Formula, System, Method, Remark, Result
adsorbed MoO2Cl2 reacting with adsorbed Si to give adsorbed MoO2Cl plus adsorbed SiCl on the Si-terminated (110) surface of Mo3Si precovered with 8.9 Si per nm², surface cell area 1.35 nm², rev-vdW-DF2, "the surface itself rearranges; the layer rearranges into a higher form than its reference, and a lower one may exist; a lower path, on which other bonds change too, may exist; further bonds break past the saddle", "Mo-Cl bond length in the transition state (breaking bond) 2.57 Å; TS Cl···Si distance (bond formation) 2.31 Å; abs(ν_imag) at the TS, rigid slab 15 cm-1; net atomic Bader charges summed over the adsorbate in the transition state -2.38 e; zero-point energy correction to the forward activation energy -0.01 eV"
the reaction MoCl5* → MoCl4* + Cl* on Si-terminated tetragonal MoSi2(112) precovered with 6.5 Cl per nm², 1.24 nm² cell, rev-vdW-DF2, "the barrier may be far too high, as the path may not begin at the reactant's lowest pose; the saddle has no imaginary mode on a rigid slab; the surface itself rearranges; the layer rearranges into a higher form than its reference, and a lower one may exist; may include a further rebuilding of the surface; the saddle is mainly another motion than the bond's breaking; further bonds break past the saddle", Mo-Cl bond length in the transition state (breaking bond) 3.84 Å; net atomic Bader charges summed over the adsorbate in the transition state -2.02 e; zero-point energy correction to the forward activation energy 0.02 eV
reaction MoCl5* + Al* → MoCl4* + AlCl* on Mo(321) precovered with 5.4 Al per nm², surface cell area 1.11 nm², rev-vdW-DF2, -, "Mo-Cl bond length in the transition state (breaking bond) 3.26 Å; TS Cl···Al distance (bond formation) 2.40 Å; abs(ν_imag) at the TS, rigid slab 44 cm-1; net atomic Bader charges summed over the adsorbate in the transition state -1.78 e; zero-point energy correction to the forward activation energy -0.02 eV"